Calculated properties

We ran TASK on H_i at the SiO2/Al0.25Ga0.75N interface for both polarities of Al0.25Ga0.75N (2.4 Å into the amorphous SiO2 from interface 1, the metal face, (0001), of Al0.25Ga0.75N against SiO2, bonded to 1 O at charge +1, bonded to 1 Al + 1 Si at charge -1) (remark: one site in one model; a metastable level in HSE06; the H stays a proton, with its electrons on the stack's own atoms; its depth differs with its charge; the same calculation in HSE06 missed its lab check) and found that its thermodynamic charge-state transition energy (0/-1) from the valence band top of Al0.25Ga0.75N is 0.70 eV.

We ran DFT-HSE06 on a silicon dangling bond bonded to three N with Sb substituted for the silicon atom, near the interface of Si3N4 on the polar faces of Al0.25Ga0.75N (Al0.25Ga0.75N(000-1)/a-Si3N4, N face, interface 2, distance 5.1 Å into a-Si3N4) (remark: one site in one model; its depth differs with its charge; this method missed its lab check) and found that its thermodynamic charge-state transition energy (0/-1) from the valence band top of Al0.25Ga0.75N is 2.86 eV.

We ran DFT-HSE06 on interstitial H near the interface of Al2O3 on Al0.25Ga0.75N(0001) (2.4 Å into the Al0.25Ga0.75N from interface 2, the N face, (000-1), of Al0.25Ga0.75N against Al2O3, bonded to 1 N at charge +1, bonded to 2 Al + 1 Ga at charge -1) (remark: one site in one model; this method missed its lab check) and found that its thermodynamic charge-state transition energy (+1/-1) from the valence band top of Al0.25Ga0.75N is 3.26 eV, its trap level (+1/-1) below EC of Al0.25Ga0.75N is 0.45 eV, its E(+1/-1) − EV, with EV of amorphous Al2O3 is 4.29 eV and its separation between the amorphous Al2O3 conduction-band edge and the +1/-1 trap level, EC − Et is 1.14 eV.